Simulation summary

LaNiRhGa (R3m) was studied in r²SCAN, where its stiffness coefficient c11 equals 145 GPa, its stiffness coefficient c12 equals 53.1 GPa, its stiffness coefficient c13 equals 63.3 GPa, its stiffness coefficient c33 equals 126 GPa, its stiffness coefficient c44 equals 18.2 GPa and its stiffness coefficient c14 equals -4.4 GPa.
Zr8Ir (I4/mmm) was studied in r²SCAN, where its stiffness coefficient c11 equals 116 GPa, its stiffness coefficient c12 equals 112 GPa, its stiffness coefficient c13 equals 86.4 GPa, its stiffness coefficient c33 equals 132 GPa, its stiffness coefficient c44 equals 40.8 GPa and its stiffness coefficient c66 equals 44.4 GPa.
SrMg2NiF8 (Cmmm) was studied in r2SCAN+U, where its stiffness coefficient c11 equals 195 GPa, its stiffness coefficient c12 equals 18.3 GPa, its stiffness coefficient c13 equals 90.0 GPa, its stiffness coefficient c22 equals 191 GPa, its stiffness coefficient c23 equals 36.4 GPa and its stiffness coefficient c33 equals 166 GPa.
ZnNiP2O7 (P21/c) was studied in r2SCAN+U, where its stiffness coefficient c44 equals 63.8 GPa, its stiffness coefficient c55 equals 65.4 GPa, its stiffness coefficient c66 equals 59.3 GPa, its stiffness coefficient c15 equals -18.6 GPa, its stiffness coefficient c25 equals -22.7 GPa and its stiffness coefficient c35 equals 6.1 GPa.
Within r²SCAN, Nb3Cr3C (Fd-3m) is found to have a stiffness coefficient c11 of 433 GPa, a stiffness coefficient c12 of 159 GPa and a stiffness coefficient c44 of 131 GPa.
LaCuMnSe3 (P21/m) was studied in r²SCAN, where its stiffness coefficient c46 equals -2.8 GPa.
Within r2SCAN+rVV10, HfZr2Bi3 (Cmcm) is found to have a stiffness coefficient c11 of 127 GPa, a stiffness coefficient c12 of 57.3 GPa, a stiffness coefficient c13 of 78.9 GPa, a stiffness coefficient c22 of 185 GPa, a stiffness coefficient c23 of 41.3 GPa and a stiffness coefficient c33 of 193 GPa.
AgScZrS4 (Imma) was studied in r²SCAN, where its stiffness coefficient c11 equals 124 GPa, its stiffness coefficient c12 equals 47.0 GPa, its stiffness coefficient c13 equals 62.3 GPa, its stiffness coefficient c22 equals 107 GPa, its stiffness coefficient c23 equals 65.0 GPa and its stiffness coefficient c33 equals 96.8 GPa.
Sr5Rh14B10 (Fmmm) was studied in r²SCAN, where its stiffness coefficient c44 equals 88.7 GPa, its stiffness coefficient c55 equals 89.9 GPa and its stiffness coefficient c66 equals 94.0 GPa.
Within r²SCAN, KTlO (C2/m) is found to have a stiffness coefficient c46 of -2.7 GPa.
Within r²SCAN, β-YbAlB4 is found to have a stiffness coefficient c44 of 107 GPa, a stiffness coefficient c55 of 103 GPa and a stiffness coefficient c66 of 221 GPa.
ScPd4Ag (C2/m) was studied in r²SCAN, where its stiffness coefficient c44 equals 78.1 GPa, its stiffness coefficient c55 equals 48.4 GPa, its stiffness coefficient c66 equals 68.2 GPa, its stiffness coefficient c15 equals 15.8 GPa, its stiffness coefficient c25 equals 6.9 GPa and its stiffness coefficient c35 equals -18.0 GPa.
Tb2CuGe4O12 (P-1) was studied in r²SCAN, where its stiffness coefficient c44 equals 44.5 GPa, its stiffness coefficient c55 equals 55.7 GPa, its stiffness coefficient c66 equals 48.5 GPa, its stiffness coefficient c14 equals -10.7 GPa, its stiffness coefficient c15 equals -2.1 GPa and its stiffness coefficient c16 equals -12.3 GPa.
Within r²SCAN, Rh7Zn5B3 (Pmma) is found to have a stiffness coefficient c11 of 317 GPa, a stiffness coefficient c12 of 139 GPa, a stiffness coefficient c13 of 161 GPa, a stiffness coefficient c22 of 388 GPa, a stiffness coefficient c23 of 133 GPa and a stiffness coefficient c33 of 304 GPa.
Within r²SCAN, K3Cu2O4 (Cmcm) is found to have a stiffness coefficient c44 of 5.3 GPa, a stiffness coefficient c55 of 27.3 GPa and a stiffness coefficient c66 of 12.1 GPa.
Cs3AlO3 (P21/c) was studied in r²SCAN, where its stiffness coefficient c46 equals -2.5 GPa.
Within r²SCAN, ordered Zr0.75Ti0.25O2 (I-42m) (remark: elastically unstable) is found to have a stiffness coefficient c11 of 405 GPa, a stiffness coefficient c12 of 169 GPa, a stiffness coefficient c13 of 95.8 GPa, a stiffness coefficient c33 of 312 GPa, a stiffness coefficient c44 of 20.9 GPa and a stiffness coefficient c66 of -5.2 GPa.
Ca3Ce2ThN6 (C2/m) was studied in r²SCAN, where its stiffness coefficient c11 equals 200 GPa, its stiffness coefficient c12 equals 91.7 GPa, its stiffness coefficient c13 equals 87.2 GPa, its stiffness coefficient c22 equals 261 GPa, its stiffness coefficient c23 equals 67.6 GPa and its stiffness coefficient c33 equals 232 GPa.
SrMnGe2 (P21/m) was studied in r²SCAN, where its stiffness coefficient c11 equals 101 GPa, its stiffness coefficient c12 equals 31.1 GPa, its stiffness coefficient c13 equals 24.9 GPa, its stiffness coefficient c22 equals 83.8 GPa, its stiffness coefficient c23 equals 48.8 GPa and its stiffness coefficient c33 equals 98.6 GPa.
ordered VTe1.5Se0.5 (Pm) was studied in r2SCAN+rVV10, where its stiffness coefficient c11 equals 87.3 GPa, its stiffness coefficient c12 equals 29.6 GPa, its stiffness coefficient c13 equals 21.1 GPa, its stiffness coefficient c22 equals 94.7 GPa, its stiffness coefficient c23 equals 22.1 GPa and its stiffness coefficient c33 equals 42.6 GPa.
GaZr5S8 (C2/m) was studied in r²SCAN, where its stiffness coefficient c11 equals 90.6 GPa, its stiffness coefficient c12 equals 22.8 GPa, its stiffness coefficient c13 equals 37.5 GPa, its stiffness coefficient c22 equals 127 GPa, its stiffness coefficient c23 equals 41.5 GPa and its stiffness coefficient c33 equals 72.0 GPa.
YRuRhB2 (I-4m2) was studied in r²SCAN, where its stiffness coefficient c11 equals 327 GPa, its stiffness coefficient c12 equals 107 GPa, its stiffness coefficient c13 equals 46.5 GPa, its stiffness coefficient c33 equals 176 GPa, its stiffness coefficient c44 equals 47.0 GPa and its stiffness coefficient c66 equals 165 GPa.
Within r²SCAN, TiAl8 (I4/mmm) is found to have a stiffness coefficient c11 of 120 GPa, a stiffness coefficient c12 of 76.0 GPa, a stiffness coefficient c13 of 90.0 GPa, a stiffness coefficient c33 of 137 GPa, a stiffness coefficient c44 of 34.8 GPa and a stiffness coefficient c66 of 12.3 GPa.
Ti5Ru6Zn (Immm) was studied in r²SCAN, where its stiffness coefficient c11 equals 359 GPa, its stiffness coefficient c12 equals 141 GPa, its stiffness coefficient c13 equals 177 GPa, its stiffness coefficient c22 equals 397 GPa, its stiffness coefficient c23 equals 142 GPa and its stiffness coefficient c33 equals 359 GPa.
Within r²SCAN, Nb2Pd9Zn (P4/mmm) is found to have a stiffness coefficient c11 of 281 GPa, a stiffness coefficient c12 of 157 GPa, a stiffness coefficient c13 of 154 GPa, a stiffness coefficient c33 of 266 GPa, a stiffness coefficient c44 of 104 GPa and a stiffness coefficient c66 of 109 GPa.
MgV2O2F6 (P1) was studied in r2SCAN+U, where its stiffness coefficient c24 equals -3.5 GPa, its stiffness coefficient c25 equals -6.4 GPa, its stiffness coefficient c26 equals -7.9 GPa, its stiffness coefficient c34 equals -0.8 GPa, its stiffness coefficient c35 equals -3.0 GPa and its stiffness coefficient c36 equals 1.0 GPa.
Sr2SnS5 (P21212) was studied in r²SCAN, where its stiffness coefficient c11 equals 93.4 GPa, its stiffness coefficient c12 equals 29.5 GPa, its stiffness coefficient c13 equals 34.8 GPa, its stiffness coefficient c22 equals 69.8 GPa, its stiffness coefficient c23 equals 30.4 GPa and its stiffness coefficient c33 equals 75.8 GPa.
Within r²SCAN, YTiAu6 (Pmm2) is found to have a stiffness coefficient c44 of 53.2 GPa, a stiffness coefficient c55 of 34.0 GPa and a stiffness coefficient c66 of 34.9 GPa.
MnZrTe3 (P21/m) was studied in r2SCAN+rVV10, where its stiffness coefficient c44 equals 37.1 GPa, its stiffness coefficient c55 equals 17.0 GPa, its stiffness coefficient c66 equals 34.6 GPa, its stiffness coefficient c15 equals -6.9 GPa, its stiffness coefficient c25 equals -6.5 GPa and its stiffness coefficient c35 equals -22.2 GPa.
Within r²SCAN, Y2ScZn (Imm2) is found to have a stiffness coefficient c44 of 28.5 GPa, a stiffness coefficient c55 of 38.8 GPa and a stiffness coefficient c66 of 39.9 GPa.
ZnGe2F6 (C2/c) was studied in r2SCAN+rVV10 (remark: elastically unstable), where its stiffness coefficient c44 equals 4.2 GPa, its stiffness coefficient c55 equals 5.0 GPa, its stiffness coefficient c66 equals -8.7 GPa, its stiffness coefficient c15 equals -3.3 GPa, its stiffness coefficient c25 equals -3.0 GPa and its stiffness coefficient c35 equals 3.9 GPa.
Within r²SCAN, Ba2Cu3F12 (P-1) is found to have a stiffness coefficient c24 of -1.8 GPa, a stiffness coefficient c25 of 1.9 GPa, a stiffness coefficient c26 of -3.0 GPa, a stiffness coefficient c34 of -4.4 GPa, a stiffness coefficient c35 of -1.2 GPa and a stiffness coefficient c36 of -3.7 GPa.